Computed values

According to DFT (LDA), a nanosheet of In2Ga2S3Se (Cm, monoclinic) (thickness 1 layer) (remark: doubtful) has an E_vac − E_CBM of 4.7 eV.